DFT results

| Crystal | Symmetry | System | Method | Remark | Result |
|---|---|---|---|---|---|
| Ca2FeO3 | Immm | - | optB86b-vdW | doubtful: it includes the strain energy of another functional's geometry | formation energy -2.6 eV/atom |
| MnFeAl<sub>2</sub> | P4/mmm | +2% biaxial strain in (100), no Poisson relaxation | DFT (PBEsol) | - | mean distance to the nearest neighbour 2.499 Å; shortest distance from Al to its first shell of neighbours 2.462 Å; longest distance from Al to its first shell of neighbours 2.909 Å |
| WCoPt | Imm2 | -1% uniaxial strain along [010] | PET-OMat-S (machine-learned potential) | - | volume 14 Å³/atom |
| Zn<sub>3</sub>Cd<sub>2</sub>In<sub>2</sub>S<sub>8</sub> | F222 | (001) biaxial strain, ε = -1.2% | hybrid DFT (HSE06) | - | longest distance from Zn to its first shell of neighbours 2.436 Å; strain normal to the (001) plane 1.376 % |